According to r2SCAN+rVV10, a surface Mg atom (bonded to 5 O, and to O of the adsorbate; 0.1 Å above the adsorbate-free surface's top heavy atom) beside intact adsorbed acetic acid on MgO(100) (clean surface) (coverage 0.71 per nm²) (remark: at best metastable, as a reacted form is lower) has a shortest Mg–O bond length of 2.11 Å, a distance from Mg to its farthest bonded O neighbor of 2.20 Å and a substrate–adsorbate bond distance d(Mg–O) of 2.17 Å.